hydroxylated m-HfO₂(001) (7.6 μ-OH per nm²), band of the Hf-O stretch of OH bonded to three Hf (mixed with the symmetric Hf-O stretch of OH bonded to two Hf; the higher in wavenumber of 2 such; one mode per cell) at the reacting site before the step O-H* + O-HfCl3* → (O)2HfCl2* + HCl (earlier: HfCl4 binds at O-H and loses Cl as HCl; one surface proton had also moved), A_cell = 1.1 nm² by rev-vdW-DF2 -> mean bond distance of the stretching bonds 2.133 Å
Si₀.₅Ge₀.₅(100)-(2×1) at 1 ML H coverage (one H on each dimer atom), band of the antisymmetric Hf-N stretch of N bonded to two C and Hf (mixed with the rock of CH3 bonded to N; symmetric N-C stretch of CH3 bonded to N; 2 modes per cell) at the reacting site after the step Si-H* + Hf(NMe2)4 → Si-Hf(NMe2)3* + HNMe2, A_cell = 1.2 nm² by r2SCAN+rVV10 (remark: one random arrangement of the alloy; the product may have lower forms) -> mean bond distance of the stretching bonds 2.006 Å, Cartesian harmonic force constant k coupling the two atoms along their bond 20.2 eV/Å², relative weight of the specified vibration in the band 49 %
amorphous InGaZnO4 with 6.9 OH per nm², band of the symmetric In-O stretch of OH bonded to In and Zr (mixed with the Zr-O stretch of OH bonded to In and Zr; antisymmetric Zn-O stretch of O bonded to two Zn and Zr; one mode per cell) at the reacting site after the step O-ZrCl3* + H2O → O-ZrCl2(OH)* + HCl (earlier: ZrCl4 binds at O-H and loses Cl as HCl), 1.2 nm² cell by rev-vdW-DF2 (remark: one small patch, and a learned potential made the glass; other bonds also changed, which the equation doesn't show; the product may have lower forms) -> mean bond distance of the stretching bonds 2.213 Å
bare Mo(110), band of the C-H stretch of CH3 bonded to Mo and Si (the 3rd highest in wavenumber of 3 such; one mode per cell) at the reacting site before the step F* + SiMe3* → SiMe3F (earlier: SiMe3F dissociates at its bond to F), 1.1 nm² cell by rev-vdW-DF2 -> mean bond distance of the stretching bonds 1.137 Å
α-cristobalite SiO2(101) with 4.9 single silanols per nm², band of the Si-O stretch of OH bonded to Si (mixed with the bend of OH bonded to Si; motion of the slab's own bonds; the lower in wavenumber of 2 such; 3 modes per cell) at the reacting site before the step O-HfCl3* + glycol → O-HfCl2(OCH2CH2OH)* + HCl (earlier: HfCl4 binds at O-H and loses Cl as HCl), 1.6 nm² cell by r2SCAN+rVV10 -> mean bond distance of the stretching bonds 1.629 Å, Cartesian harmonic force constant k coupling the two atoms along their bond 26.2 eV/Å², relative weight of the specified vibration in the band 52 %
(2×1)-reconstructed Si(100) surface with each dimer atom capped by a single H, band of the C-C stretch of CH2 bonded to C and Si (mixed with the C-C stretch of CH3 bonded to C; rock of CH3 bonded to C; the lower in wavenumber of 2 such; one mode per cell) at the reacting site after the step Si-H* + Si(nPr)Cl3 → Si-Si(nPr)Cl2* + HCl, A_cell = 1.2 nm² by r2SCAN+rVV10 (remark: the product may have lower forms) -> mean bond distance of the stretching bonds 1.532 Å, Cartesian harmonic force constant k coupling the two atoms along their bond 16.7 eV/Å², relative weight of the specified vibration in the band 34 %
Ru(0001) with 0.25 ML of O in hcp hollows, (2×2), band of the symmetric C-H stretch of CH3 bonded to Al (one mode per cell) at the reacting site after the step AlMe3 → AlMe2* + Me*, A_cell = 1.0 nm² by GGA-PBEsol (remark: the product may have lower forms) -> mean bond distance of the stretching bonds 1.104 Å
AlN(101̄0) surface with each top-layer Al capped by one NH₂ and each top-layer N by one H, band of the antisymmetric Hf-N stretch of NH2 bonded to Hf (mixed with the torsion of NH2 bonded to Al; wag of NH2 bonded to Al; one mode per cell) at the reacting site after the step N-H* + N-Hf(NH2)3* → (N)2Hf(NH2)2* + NH3 (earlier: HfCl4 binds at N-H and loses Cl as HCl, then NH3 replaces the grafted group's Cl with NH2, releasing HCl (three times)), A_cell = 0.9 nm² by rev-vdW-DF2 (remark: the product may have lower forms) -> mean bond distance of the stretching bonds 2.076 Å
β-Si₃N₄(0001) (NH₂: 6.0 nm⁻², NH: 6.0 nm⁻²), band of the antisymmetric N-H stretch of weakly hydrogen-bonded NH2 bonded to Hf and Si (one mode per cell) at the reacting site after the step N-H* + HfBr4 → N-HfBr3* + HBr, A_cell = 1.5 nm² by GGA-PBEsol (remark: the product may have lower forms) -> mean bond distance of the stretching bonds 1.027 Å
bare aluminum (111) substrate, band of the symmetric Al-O stretch of O bonded to three Al (mixed with the motion of the slab's own bonds; one mode per cell) at the reacting site after the step MoO2Cl2 → MoOCl2* + O*, A_cell = 1.1 nm² by r2SCAN+rVV10 (remark: the product may have lower forms) -> mean bond distance of the stretching bonds 1.826 Å, Cartesian harmonic force constant k coupling the two atoms along their bond 9.8 eV/Å², relative weight of the specified vibration in the band 79 %
bare copper (111) substrate, band of the symmetric Si-C stretch of CH3 bonded to Si (one mode per cell) at the reacting site after the step SiMe3(NMe2) → SiMe3* + NMe2*, A_cell = 0.9 nm² by r2SCAN+rVV10 (remark: the product may have lower forms) -> mean bond distance of the stretching bonds 1.895 Å, Cartesian harmonic force constant k coupling the two atoms along their bond 12.4 eV/Å²
hydroxyl-terminated α-Al₂O₃(0001) (15.3 μ-OH/nm²), band of the antisymmetric Mo-F stretch of F bonded to Mo (mixed with the bend of OH bonded to two Al; the higher in wavenumber of 2 such; 2 modes per cell) at the reacting site after the step O-H* + MoF6 → O-MoF5* + HF, A_cell = 1.4 nm² by GGA-PBEsol (remark: the product may have lower forms) -> mean bond distance of the stretching bonds 1.880 Å
H/Ge(110) (H-capped everywhere but the reacting site), band of the antisymmetric Ge-B stretch of BH2 bonded to two Ge (mixed with the motion of the slab's own bonds; one mode per cell) at the reacting site after the step B2H6(g) → BH3* + BH3(g) (at two bonded surface atoms (bare Ge and bare Ge)), A_cell = 1.4 nm² by GGA-PBEsol (remark: the product may have lower forms) -> mean bond distance of the stretching bonds 2.234 Å